According to DFT-r2SCAN, TaNbMoRh [No. 99] has a cell volume per atom of 16 Å3/atom. At the DFT-PBEsol level, BeCd4Se3Te2 [No. 44] (under 3 GPa pressure) shows a cell volume per atom of 26 Å3/atom. At the MACE-MPA-0+D3(BJ) (machine-learned potential) level, SiSeS [No. 4] shows a cell volume per atom of 25 Å3/atom. At the WC level, ordered MgSe0.25Te0.75 [No. 65] shows a cell volume per atom of 25 Å3/atom. At the r²SCAN+rVV10 level, Ruddlesden-Popper Sr3Fe2O6 [I4/mmm] (remark: not the ground state) shows a cell volume per atom of 14 Å3/atom. According to HSEsol, MoNi2 [No. 227] (remark: doubtful: a missing or small moment may come from starting with too little spin, or none) has a cell volume per atom of 12 Å3/atom. At the WC level, TiSiO4 [No. 216] shows a cell volume per atom of 21 Å3/atom. According to PET-OMat-S (machine-learned potential), TaPt2Ag [I4/mmm] has a cell volume per atom of 16 Å3/atom. At the DFT-PBEsol level, B7P2As3Sb2 [R3m] (+3.6% biaxial strain in the (11-20) plane) shows a cell volume per atom of 15 Å3/atom. According to SevenNet-0 (machine-learned potential), Ga2Al2PAs3 [No. 160] has a cell volume per atom of 23 Å3/atom. At the r²SCAN+D3(BJ)-ATM level, Zr5Mo [No. 12] ((001)-plane biaxial strain: +2.4%) shows a cell volume per atom of 22 Å3/atom. At the DFT-r2SCAN level, GaAgTe4 [No. 10] (under 1 GPa pressure) shows a cell volume per atom of 27 Å3/atom. According to DFT (LDA), NaLiSc2Se4 [No. 82] has a cell volume per atom of 27 Å3/atom. At the DFT (LDA) level, In3Al2P2Sb3 [R3m] shows a cell volume per atom of 28 Å3/atom. At the HSE12s level, LaAgMgGa4 [P4/mmm] shows a cell volume per atom of 22 Å3/atom. At the DFT-HSE06 level, Ga4In2N2SbAs3 [No. 1] shows a cell volume per atom of 21 Å3/atom.